According to r2SCAN meta-GGA, ordered Sn$_{0.25}$Si$_{0.75}$ (P$\bar{4}$m2) has a lattice constant a of 4.033 Å, a lattice constant c of 5.751 Å, a density of 3.603 g/cm³, a mean distance to the nearest neighbour of 2.438 Å, a shortest distance from Si to its first shell of neighbours of 2.397 Å and a longest distance from Si to its first shell of neighbours of 2.561 Å.
At the GGA-PBEsol level, B1 CdS (remark: doubtful: the gap is so narrow that the bands may be crossed or inverted) shows a computed smallest direct gap of 1.801 eV. In the lab, CdS (greenockite, P63mc) shows a band gap of 2.4 eV.
According to GW (G0W0@PBE), YGaN2 (P3m1) (-2.25% biaxial strain in the (11-20) plane) has a computed smallest direct gap of 1.643 eV.
According to PET-OMat-S+D3(BJ) (machine-learned potential), ordered Al$_{0.5}$In$_{0.5}$N (R$\bar{3}$m) has a mean lattice thermal conductivity at 300 K of 8.391 W/(m K), a lattice thermal conductivity across the c axis at 300 K of 8.999 W/(m K), a lattice thermal conductivity along the c axis at 300 K of 7.177 W/(m K) and a mean lattice thermal conductivity at 300 K with a single isotope of each element of 8.398 W/(m K).